| Crystal | System | Functional | Remark | Electric quadrupole coupling constant C_Q of the O-17 nucleus [MHz] |
|---|---|---|---|---|
| amorphous InGaZnO4 | O atom (bonded to 2 In, 1 Ga and 1 Zn; to 1 In, 1 Ga and 1 Zn without the defect; 3.87 Å from the defect) at an O vacancy holding one H (charge -1; as H on metal; the missing O was bonded to 2 In and 2 Zn; nearest metals Zn at 1.6 Å, Zn at 2.2 Å, In at 2.3 Å, In at 2.6 Å and Zn at 3.1 Å) | LAK on r2SCAN geometries | such values missed their lab check; a learned potential made the glass; it may ionize in a larger cell; metals trap two of the electrons, and in HSE06 such forms are almost never as stable as charge +1; includes a lasting rearrangement of the glass | 3.37 |